Calculated properties

According to DFT-PBEsol, tetragonal As2Ba2MnO2Zn2 (I4/mmm) has a DOS near EF (about ±0.4 eV) of 0.298 states/eV per atom, a DOS spin polarization near EF of -62.56 % and a largest atomic spin magnetic moment of 3.872 μ_B.

At the DFT-r2SCAN level, a slab model of the (11-20) surface of AlInSc4 (~7 Å thick, outermost Al replaced by Ga) shows a work function Φ of 3.85 eV.

According to DFT-PBEsol, As(Se) (site 2 of 3) in hexagonal AgLa3Se7Sn (P6_3) (substituted fraction x = 1/14) has a calculated width of the largest electronic gap close to EF of 0.234 eV and a calculated E_LUMO − E_HOMO of 0.000 eV.

According to Hartree-Fock, tetragonal AlAuCuInTe4 (I-4) has a Cu2InAlTe4–Au2InAlTe4 mixing energy (I-42m endmembers as reference) of -1.967 meV per atom.

At the DFT-HSE06 level, orthorhombic Ge6MoZr2 (C222) (remark: doubtful: it includes the strain energy of another functional's geometry) shows an E_f of -0.42 eV/atom.

At the SOGGA level, the (11-20) surface of Mg2Zn3Se4Te (R3m) (4.1 Å film) shows an ionisation energy of 5.74 eV.

At the DFT-PBEsol level, orthorhombic FrLiNaP (Pmn2_1) shows an E_f of -0.34 eV/atom.

According to r2SCAN+SOC, Sb substituting for Bi in LiBaBi (P63/mmc) (1 in 8) (remark: doubtful: it includes the strain energy of another functional's geometry) has a substitution energy of -0.41 eV.

At the TASK level, cubic FeGeRuTi (F-43m) (remark: doubtful) shows an average electron effective mass of 1.14 m0.

According to r2SCAN+SOC, neutral V(Ba) (site 2 of 2) in trigonal Ba3O9Sc2Ta (P-3m1) (supercell size: 30 atoms, reference: pure elements) has an energy of formation of 10.20 eV.

According to DFT-PBEsol, rhombohedral Co5NiRh(11-20) surface (R3m) (3.8 Å thick layer) has a mean NN distance of 2.315 Å, a slab thickness d between the centres of the outermost atoms of 2.545 Å and a shortest interatomic distance d_min of 2.217 Å.

According to PET-OMat-S (machine-learned potential), orthorhombic BiSb3Sc5Te (Cmcm) has a V/N of 25.9 Å³ per atom.

At the r2SCAN+D3(BJ)-ATM level, monoclinic Al12As23Ga9GeIn3 (Cm) shows a calculated E_LUMO − E_HOMO of 0.000 eV.

According to DFT-PBEsol, rhombohedral Al4Ir2RhTi(11-20) surface (R-3m) (10.7 Å thick layer) (remark: not the ground state) has a DOS near EF (about ±0.2 eV) of 0.579 states/eV per atom, a DOS spin polarization near EF of 16.65 % and a largest atomic spin magnetic moment of 0.813 μ_B.

At the GAM level, orthorhombic GaMgPd(010) surface (Pnma) (6.3 Å thick layer) (remark: doubtful: it includes the strain energy of another functional's geometry) shows a surface energy per unit area of 1.01 J m-2.

According to HSE06+D3, monoclinic F6InRh (C2/m) has a calculated lowest direct bandgap of 4.039 eV.

According to r2SCAN-L, KHI2 (I4/mcm) has a reciprocal of the direction-averaged inverse hole effective mass of 0.840 m0.

At the DFT-PBEsol level, rhombohedral In2N3Ti5 (R-3m) shows a DOS near EF (about ±0.4 eV) of 0.516 states/eV per atom.

According to HISS+SOC, orthorhombic antimony oxysulfide (Sb2OS2) (Cmc2_1) has a calculated E_gap of 1.23 eV.

According to DFT-PBEsol, the (100) surface of In2GaP2Sb (I-4m2) (8.4 Å film) has a conduction band minimum below the vacuum level of 4.07 eV.

According to r2SCAN+rVV10, trigonal La2LuO6Sc (P3m1) has a calculated E_gap of 3.99 eV.

At the DFT-r2SCAN level, tetragonal Hf2Ni (I4/mcm) (remark: doubtful: the average over energy may be far from the value at the Fermi level itself, and can even change the other way) shows a DOS near EF (about ±0.4 eV) of 1.042 states/eV per atom.

According to DFT-PBEsol, neutral H(i) in cubic Co4FeHf (F-43m) (24-atom host supercell) has a DOS near EF (about ±0.4 eV) of 1.187 states/eV per atom, a DOS spin polarization near EF of -58.65 %, a net magnetic moment of the simulation cell (spin only) of 28.9 μ_B and a largest atomic spin magnetic moment of 2.761 μ_B.

At the DFT-r2SCAN level, a neutral Mo interstitial in WMo2VTe8 (P-6m2) (36-atom cell) (remark: doubtful: the moment doesn't fit the electron count, so bands are partly filled on this k-mesh) shows a net magnetic moment of the simulation cell (spin only) of 0.625 μ_B and a largest atomic spin magnetic moment of 0.262 μ_B.